Calculated properties

C10H18Br2N4S2Sn (No. 2) was studied in HSE12, where its calculated smallest valence-to-conduction band gap at the same k-point equals 4.913 eV.